## YCoC (yttrium cobalt carbide) [#123]
DFT-r2SCAN results
modulus of rigidity: 75 GPa
Young's modulus: 189 GPa

## V5Ge3 (vanadium germanide) [#140]
DFT-PBEsol results
modulus of rigidity: 115 GPa
Young's modulus: 287 GPa

## YNiSb (yttrium nickel antimonide) [#186]
DFT-r2SCAN results
modulus of rigidity: 60 GPa
Young's modulus: 150 GPa

## Heusler Fe2TiSn [#225]
DFT-r2SCAN results
modulus of rigidity: 74 GPa
Young's modulus: 187 GPa